Q: What does PBEsol give for monoclinic CaZnF5 [C2/c]?
A: The ⟨d⟩ from the Ca site to its 7 NNs is 2.300 Å.